Simulation summary

Compound  Space group  System  Method  Remark  Result
Sr2NbTiO6  I4/m, #87  -  PBEsol  -  DOS near EF (about ±0.2 eV) 0.212 states/eV per atom
ZrBr  R-3m, #166  (0001)-plane biaxial strain: +2.4%  vdW-DF-cx  doubtful  DOS near EF (about ±0.2 eV) 0.166 states/eV per atom
Hf3MoSi4  Pm, #6  -  r2SCAN  -  DOS near EF (about ±0.2 eV) 0.376 states/eV per atom; electron spin polarization in an energy window around EF -3.91 %; largest single-site spin moment (m_max) 0.643 μB
PbCuTiO4  I4mm  -  LDA+U  -  DOS near EF (about ±0.2 eV) 0.114 states/eV per atom
Pb2TiRuO6  Pmm2, #25  (001)-plane biaxial strain: +1.6%  vdW-DF-cx  doubtful: the k-mesh, or the interpolation on it, may be too coarse  DOS near EF (about ±0.2 eV) 0.389 states/eV per atom; electron spin polarization in an energy window around EF 9.59 %
TiAgAl2  P3m1, #156  -  PBE  -  DOS near EF (about ±0.2 eV) 0.946 states/eV per atom; direction-averaged Drude plasma frequency 3.632 eV; intraband plasma energy for polarisation parallel to the basal plane 3.794 eV; directionally averaged resistivity–mean free path product 11.40 10⁻¹⁶ Ω m²; (ρλ)_ab 10.10 10⁻¹⁶ Ω m²; ρ0λ along c 15.32 10⁻¹⁶ Ω m²
InTlBi2  P3m1, #156  -  PBEsol  -  DOS near EF (about ±0.2 eV) 0.117 states/eV per atom
MnP-type PtSi  -  -  revPBE  -  DOS near EF (about ±0.2 eV) 0.245 states/eV per atom
HfWN2  P-6m2, #187  at a pressure of 4 GPa  SCAN  -  DOS near EF (about ±0.2 eV) 0.207 states/eV per atom; Fermi-surface average of vF 2.930 10⁵ m/s
1T-TaSe2  P-3m1, #164  (0001)-plane biaxial strain: +2%, cell clamped out of plane  LDA  -  DOS near EF (about ±0.2 eV) 0.528 states/eV per atom; Fermi-surface average of vF 5.205 10⁵ m/s; strain energy per atom 8.722 meV per atom; mean biaxial stress (tension positive) 3.411 GPa
NbSeTe  P-6m2, #187  -  r2SCAN  -  DOS near EF (about ±0.2 eV) 1.024 states/eV per atom
MnCoPd3Cu3  Pmm2, #25  -  PBE  doubtful  DOS near EF (about ±0.2 eV) 0.910 states/eV per atom
LaInBi  I41md  -  r2SCAN+rVV10  -  DOS near EF (about ±0.2 eV) 0.441 states/eV per atom
MoReTe4  P-6m2, #187  -  PW91  -  DOS near EF (about ±0.2 eV) 0.514 states/eV per atom; electron spin polarization in an energy window around EF 36.81 %; largest single-site spin moment (m_max) 0.608 μB
Ba2NbTiO6  P4/mmm, #123  +4.5% shear deformation between [100] and [001]  LDA  -  DOS near EF (about ±0.2 eV) 0.207 states/eV per atom; strain energy per atom 9.022 meV per atom; tangential stress 5.043 GPa
CsCl-type PtAl  -  -  PBEsol  -  DOS near EF (about ±0.2 eV) 0.331 states/eV per atom; Fermi-surface average of vF 10.07 10⁵ m/s
W4Mo3  C2/m, #12  -  r2SCAN  -  DOS near EF (about ±0.2 eV) 0.479 states/eV per atom
CoNiB2  Amm2, #38  (001)-plane biaxial strain: +3%, cell clamped out of plane  BLYP  -  DOS near EF (about ±0.2 eV) 0.551 states/eV per atom; Fermi-surface average of vF 3.135 10⁵ m/s
Ga4AsSb3  Cmmm, #65  -  PBE  -  DOS near EF (about ±0.2 eV) 0.506 states/eV per atom
CdCuO2  P3m1, #156  ε = +2.4% along [0001], all other strain components zero  PBEsol  doubtful  DOS near EF (about ±0.2 eV) 0.636 states/eV per atom; largest single-site spin moment (m_max) 0.481 μB; strain energy per atom 4.256 meV per atom
Cu3PTe4  I-42m, #121  (100)-plane biaxial strain: -1%  PBEsol  -  DOS near EF (about ±0.2 eV) 0.207 states/eV per atom; strain energy per atom 1.112 meV per atom; mean biaxial stress (tension positive) -0.692 GPa
TiRhPdSn  F-43m, #216  at a pressure of 15 GPa  PBE  -  DOS near EF (about ±0.2 eV) 0.821 states/eV per atom; Fermi-surface average of vF 2.597 10⁵ m/s
fluorite-type AuIn2  -  -  LDA  -  DOS near EF (about ±0.2 eV) 0.336 states/eV per atom; Fermi-surface average of vF 11.61 10⁵ m/s
VSeTe  P-6m2, #187  -  rev-vdW-DF2  -  DOS near EF (about ±0.2 eV) 0.687 states/eV per atom; electron spin polarization in an energy window around EF -24.11 %; largest single-site spin moment (m_max) 0.806 μB